Simulation summary

Si-Si scission by HF2⁻(aq) (Si model cluster: Si(SiH3)2(OH)-SiH3), 1 further explicit water, etchant at 1 mol/L, associative path
functional: ωB97M-V/C-PCM//B3LYP-D4
remark: this method missed its lab check; with so few waters the separated reactants lie too high, so the etchant seems too reactive
Gibbs energy of the reactant complex relative to the separated reactants (25 °C): 15.7 kJ/mol
Gibbs energy of the first transition state relative to the separated reactants (Si-F forms, 25 °C): 50.3 kJ/mol
Gibbs energy of the first intermediate relative to the separated reactants (adduct, 25 °C): 32.5 kJ/mol
Gibbs energy of the second intermediate relative to the separated reactants (with the bond broken and a new group on the center, 25 °C): 55.9 kJ/mol
Gibbs energy of the product complex relative to the separated reactants (25 °C): -93.9 kJ/mol

low-density amorphous InGaZnO4 (5.24 g/cm³), O atom (bonded to 2 In and 1 Ga; 3.84 Å from the defect) at an O vacancy holding one H (charge -1; as H on metal; the missing O was bonded to 1 In, 1 Ga and 1 Zn; nearest metals Zn at 1.6 Å, Ga at 2.1 Å, In at 2.7 Å, In at 3.6 Å and In at 3.7 Å)
functional: HSE06 on r2SCAN geometries
remark: such values missed their lab check; a learned potential made the glass; metals trap two of the electrons, and in HSE06 such forms are almost never as stable as charge +1; includes a lasting rearrangement of the glass
quadrupole coupling C_Q of ¹⁷O: 5.23 MHz

pristine Ru(0001), Hf(NO3)4 adsorbed on a full inhibitor layer of (dimethylamino)trimethylsilane (bound by SiMe3(NMe2) → SiC5H14N* + ½ H2; 1.9 per nm²), 1.57 nm² cell, gas at 10 Pa
functional: transition-state theory on optB88-vdW//r2SCAN+rVV10
remark: not checked against measurements; it binds more strongly between the inhibitors; the adsorbed precursor is ionized, so this holds only at about one per cell; with estimated vibrations
log10 of the equilibrium fractional coverage by the intact molecule, ignoring reactions (250 °C): -6.0

aqueous conversion of [Cu(C4H5NO4)(H2O)]⁻ (T-shaped, singlet, ligand bound by 1 amine N and 1 carboxyl O) to [Cu(C4H5NO4)(H2O)2]⁻ (seesaw, singlet, ligand bound by 1 amine N and 1 carboxyl O), balanced by liquid water; ligand, in any protonation state: L-aspartate
functional: LC-ωPBE-D3(BJ)/SMD//B3LYP-D4 with no outer waters
remark: not checked against measurements
standard Gibbs energy change at 25 °C: 8.0 kJ/mol

Si(100)(2×1) with 0.5 ML OH and 0.5 ML H paired on each dimer, with OH confined to one side of the row, I atom (bonded to Hf; one of 4 alike) of intact adsorbed HfI4, coverage 0.85 per nm²
functional: PBEsol ΔSCF on r2SCAN+rVV10 geometries
remark: its lab check passed, but had no case like this
core-level I 3d5/2 binding energy (from the vacuum level of the adsorbate-free surface, calibrated to one measured line): 624.12 eV

pristine amorphous Al2O3 surface, ligand transfer O* + SiF4 → O-SiF3* + F*, which hands F to a top Al atom (originally bonded to 3 O), 1.11 nm² cell
functional: r2SCAN+rVV10
remark: one patch of a glass that a learned potential made; the saddle may be that of another motion
Bader charge of the reacting O atom at the transition state: -1.70 e
Bader charge of the reacting Al atom at the transition state: 2.59 e
Bader charge of the reacting Si atom at the transition state: 3.37 e
Bader charge of the reacting F atom at the transition state: -0.87 e

*MoF6 → *MoF5 + *F on Mo(110) predosed with zinc to 14.3 atoms nm⁻², 1.12 nm² cell
functional: RPBE//rev-vdW-DF2
remark: DFT didn't follow the whole path
activation barrier from the adsorbed reactant: 1.10 eV
energy of the transition state relative to the gas-phase reactant: 0.25 eV

an adlayer of atomic O on Si-terminated TaSi2(10-12), 1.53 nm² cell
functional: rev-vdW-DF2
remark: not checked against measurements; the surface itself rearranges; lies above a mixture of thinner and denser layers in rev-vdW-DF2
mean formation energy per adsorbate (5.9 per nm², against O2(g)): -3.77 eV
mean formation energy per adsorbate (7.9 per nm², against O2(g)): -3.74 eV
mean formation energy per adsorbate (9.8 per nm², against O2(g)): -3.76 eV
mean formation energy per adsorbate (11.8 per nm², against O2(g)): -3.73 eV
mean formation energy per adsorbate (18.3 per nm², against O2(g)): -3.68 eV

amorphous In-Ga-Zn oxide (In:Ga:Zn = 2:2:1), In atom (bonded to 5 O; 3.59 Å from the defect) at interstitial H (charge -1; as H on metal; nearest metals In at 1.8 Å, Ga at 1.9 Å, Zn at 3.3 Å, In at 3.4 Å and In at 3.4 Å)
functional: LAK on r2SCAN geometries
remark: such values missed their lab check, which had only other elements; a learned potential made the glass; usually not the lowest form at this charge; includes a lasting rearrangement of the glass
quadrupole coupling C_Q of ¹¹⁵In: -164 MHz

gaseous Mo(OAc)3⁻, quintet, anion of: tris(acetato)molybdenum
functional: r2SCAN-D4//ωB97X-D3(BJ)
electronic energy of the triplet relative to the quintet: 0.56 eV

otherwise adsorbate-free AlN(10-10) surface, reaction C2H5* + H* → C2H6(g) (recombinative desorption) at two bonded surface atoms (Al-C2H5 and N-H), 1.23 nm² cell
functional: transition-state theory on ωB97M-V//r2SCAN+rVV10
remark: r2SCAN+rVV10 missed its lab check on barriers
log10 of the rate constant of crossing the barrier in s⁻¹ (1100 °C): 6.2
log10 of the rate constant of crossing the barrier in s⁻¹ (1350 °C): 7.3
log10 of the rate constant of crossing the barrier in s⁻¹ (1600 °C): 8.1

the gas-phase dissociation Co(EtCp)H → Co(EtCp) + H
functional: B2GP-PLYP-D3(BJ)//ωB97X-D3(BJ)
remark: not checked against measurements
bond dissociation energy at 0 K: 2.66 eV

conversion of adsorbed CHCH(O)CHC and adsorbed oxygen into adsorbed CCHCH(C)O and adsorbed OH on Ir(111)
functional: harmonic transition-state theory on rev-vdW-DF2
remark: this method missed its lab check on barriers; a much lower path may exist
log10 of the forward rate constant in s⁻¹ (200 °C, per site at unit coverages): -1.5
log10 of the forward rate constant in s⁻¹ (300 °C, per site at unit coverages): 1.1
log10 of the forward rate constant in s⁻¹ (400 °C, per site at unit coverages): 3.0
log10 of the backward rate constant in s⁻¹ (300 °C, per site at unit coverages): 3.1

a free-standing (100) film of 6 cation layers cut from antipolar orthorhombic (Pbca) HfO2, indexed on a 10.0 × 5.2 × 5.0 Å cell, with 3 H2O taken up on each face per 26 Å² cell
functional: r2SCAN+rVV10
remark: not checked against measurements; some molecules are loosely bound and turn easily; sensitive to the arrangement of H; the k-mesh can miss a band edge
electron affinity (from the bulk band edge, mean of both faces): 2.97 eV

(101)-oriented α-cristobalite SiO2 with surface concentrations of 2.4 × 10¹⁴ OSi(CH3)3/cm² and 2.4 × 10¹⁴ OH/cm², surface C atom (bonded to 3 H, and to C of the adsorbate; 1.2 Å below the adsorbate-free surface's top heavy atom) beside reacted tBuCOOH (turned into C6H13O2 (with CH3 from the slab, on Si)), coverage 0.61 per nm²
functional: PBEsol ΔSCF on r2SCAN+rVV10 geometries
remark: its lab check passed, but had no case like this; one of several forms of this termination; other products may be lower
core-level C 1s binding energy (from the vacuum level of the adsorbate-free surface, calibrated to one measured line): 289.49 eV

MgAl2O4 spinel (No. 227), point defect Mo_Mg
functional: DD-RSH-CAM
distance from the Mo atom to its nearest neighbour, O (charge -2): 1.99 Å
displacement of the Mo atom from the lattice site (charge -2): 0.49 Å

amorphous In-Ga-Zn oxide (In:Ga:Zn = 1:1:4), Zn atom (bonded to 4 O; 3.89 Å from the defect) (the lower in shift of 2 such) at an O vacancy holding one H (charge -1; as H on metal; the missing O was bonded to 1 In and 3 Zn; nearest metals Ga at 1.5 Å, In at 1.8 Å, Zn at 2.5 Å, Zn at 2.6 Å and Zn at 3.3 Å)
functional: r2SCAN meta-GGA
remark: not checked against measurements; a learned potential made the glass; metals trap two of the electrons, and in HSE06 such forms are almost never as stable as charge +1; without the cell's charged background, about 0.2 eV higher per unit of positive charge; with the core hole its sign may differ
initial-state Zn 1s binding-energy shift (relative to its element's mean in the defect-free film): -0.07 eV
initial-state Zn 1s binding-energy shift (relative to the same atom without the defect): 0.01 eV

GaAs, point defect Pt_Ga, net spin 2 μB at charge +1 and 3 μB at charge 0
functional: DD-r2SCAN
remark: the spin is unsure
transition level above valence band (+1/0): 0.23 eV
transition level below conduction band (+1/0): 1.11 eV

β-Si3N4 (No. 176), point defect N_Si, net spin 1 μB at charge +2 and 0 μB at charge +1
functional: HISS
remark: a lower electronic state was found; from an extrapolated curve; such values missed their lab check
relaxation energy (charge +2, from the geometry of charge +1): 2.48 eV

hydrogenated amorphous silicon nitride (SiN:H) with 20% H (modelled as Si44N62H26), one Ne atom, at one cell's bottleneck, in a ring of 8 Si and 8 N atoms, centred 1.87 Å from the nearest atom of the undisturbed glass, closest contact Ne to H 2.12 Å
functional: transition-state theory on r2SCAN+rVV10
remark: not checked against measurements; the glass is a bond-switching model; the barrier is only a lower bound for its path; the top is approximate, as no saddle converged; uncertain by an order of magnitude or more; a real film may be far more permeable
log10 of the permeability in mol/(m s Pa) (that cell's, dilute gas, 25 °C): -33.7
log10 of the permeability in mol/(m s Pa) (that cell's, dilute gas, 200 °C): -26.4
log10 of the permeability in mol/(m s Pa) (that cell's, dilute gas, 400 °C): -22.7

loss of OH from gas-phase Os(OH)3⁺ to form Os(OH)2⁺
functional: ωB97M-V//ωB97X-D3(BJ)
remark: not checked against measurements; includes a large, rough spin-orbit shift; a ground state's spin is unsure
dissociation energy at 0 K: 3.62 eV

reaction AlCpCl* → Al(Cp)* + Cl* on Al/Ir-terminated IrAl(110)
functional: optB88-vdW//rev-vdW-DF2
remark: the same calculation in rev-vdW-DF2 missed its lab check
activation barrier from the adsorbed reactant: 0.95 eV

surface reaction MoBr4* + SiCl3* ⟶ MoBr3* + SiBrCl3* on the Si-terminated Mo3Si(110) slab
functional: harmonic transition-state theory on rev-vdW-DF2
remark: this method missed its lab check on barriers
log10 of the forward rate constant in s⁻¹ (200 °C, per site at unit coverages): 3.0
log10 of the forward rate constant in s⁻¹ (300 °C, per site at unit coverages): 4.7
log10 of the forward rate constant in s⁻¹ (400 °C, per site at unit coverages): 5.9

reaction 3 RhCl(PF3)2(g) + 11/2 SiH4(g) → Rh3Si4(s) + 6 PF3(g) + 3/2 SiCl2(g) + 11 H2(g)
functional: CCSD(T) with measured sublimation enthalpies and rev-vdW-DF2's formation energy of the solid
reaction enthalpy at 298 K: -6.99 eV